DFT results

Compound & Space group & System & Theory & Result & observed \\
\hline
Mn3Ni14Be8Si3 & P4/nmm & - & DFT-r2SCAN & maximum local moment m_max 3.69 μB; magnetic polarization J 0.00 T; magnitude of the spin polarisation P at the Fermi energy 0.00 %; ferromagnetic stabilization energy relative to the lowest competing magnetic order -80 meV per magnetic atom & - \\
Fe17O24 & Cm & - & r2SCAN+U & E_f -1.63 eV/atom & - \\
InTaF8 & P21/c & - & r2SCAN+rVV10 & theoretical lowest direct bandgap 5.82 eV & - \\
MnP-type FeAs & Pnma & - & r2SCAN+rVV10 & density 7.87 g/cm³; cohesive energy 4.13 eV/atom; density of states at the Fermi level 0.076 per eV per atom & density = 7.83 g/cm³ (298 K) \\
Cr2GeC & P63/mmc & - & DFT-r2SCAN & frequency of the lowest Γ-point optical mode -264 1/cm; highest zone-centre vibrational wavenumber excluding the longitudinal-optical (LO) shift 670 1/cm & - \\
Sn₂(PO₄)Cl & Ama2 & - & r2SCAN+rVV10 & E_f -1.89 eV/atom & - \\
SrNb & P3̄m1 & - & PET-OMat, harmonic, on a structure that the potential relaxed and DFT didn't & lowest Γ-point optical phonon frequency from a machine-learned potential (negative if imaginary) 2 1/cm; ω_max(Γ) (MLIP, no LO-TO splitting) 233 1/cm; lowest cell-doubling zone-boundary phonon frequency (MLIP, imaginary modes shown as negative) 1 1/cm; most negative phonon frequency (MLIP, 0 if no imaginary modes) 0 1/cm; upper limit of the phonon spectrum predicted by an ML potential 233 1/cm; average phonon frequency from a machine-learning interatomic potential 106 1/cm & - \\
Al3BC3 & P63/mmc & - & diffusion Monte Carlo on cohesion (with LDA's fixed nodes, against r2SCAN) & DMC correction to the cohesive energy -0.02 eV/atom & - \\
Cr2RuS5 & C2/c & - & r2SCAN+rVV10 & E_f -0.82 eV/atom & - \\
Sc₇Si₃ & P312 & - & DFT-r2SCAN & volume 20.9 Å3/atom & - \\
beta-Si₃N₄ & P6₃/m & N vacancy defect & the study of a defect (r2SCAN, against HSE06's band edges) & defect formation energy at mid-gap under the most favorable growth conditions 3.55 eV & - \\
ScWAs₃ & Pmn2₁ & - & r2SCAN+rVV10 & theoretical E_gap 0.00 eV & - \\
Mn₂CdZn & Fm3̄m & - & DFT-r2SCAN & maximum local moment m_max 4.04 μB; magnetic polarization J 0.00 T; magnitude of the spin polarisation P at the Fermi energy 0.00 %; ferromagnetic stabilization energy relative to the lowest competing magnetic order -8 meV per magnetic atom & - \\
alpha-quartz SiO₂ & - & - & DFT-HSE06 & theoretical E_gap 7.79 eV & band gap = 8.9 eV (hexagonal, direct) \\
CsTaS4 & Cc & - & GW (G0W0@r2SCAN) & theoretical E_gap 2.51 eV & - \\
CsYSn₄S₁₀ & P1̄ & - & r2SCAN+rVV10 & magnetic moment per atom 0.00 μB per atom & - \\